{"compound": "zinc-blende InP", "space_group": "F-43m", "system": "B on In's site next to interstitial H, charge +1, C3v symmetry", "method": "PBEsol at r2SCAN's lattice", "H–P bond length at the defect (64-site supercell, single k-point) [Å]": 1.440, "⟨d(B–P)⟩ (defect B, 3 neighbors, 64-site cell, 1 k-point) [Å]": 1.969}